Calculated properties

MACE-MPA-0 (machine-learned potential) run on Cd₂SSe (P1) finished: average volume per atom = 28.2 Å³/atom
PBEsol run on Ta₂ZrC₃ (C2/m), +0.75% biaxial strain in the (001) plane finished: average volume per atom = 11.6 Å³/atom
LDA run on AlCuCoTa (Pmm2) finished: average volume per atom = 13.0 Å³/atom
PBE run on Pd₂MnSm₂Sb₄ (I4/mmm) finished: average volume per atom = 23.3 Å³/atom
PET-MAD-S 1.6 (machine-learned potential) run on NaBiS₂ (sodium bismuth sulfide) (Fdd2) finished: average volume per atom = 23.9 Å³/atom
PBEsol run on ZnLa₄As₄O (P-43m) finished: average volume per atom = 24.5 Å³/atom
PET-OMat-S (machine-learned potential) run on CoPtSi (F-43m) finished: average volume per atom = 14.0 Å³/atom
PET-OMat-S (machine-learned potential) run on SrAl3Ga (Cmme) finished: average volume per atom = 22.3 Å³/atom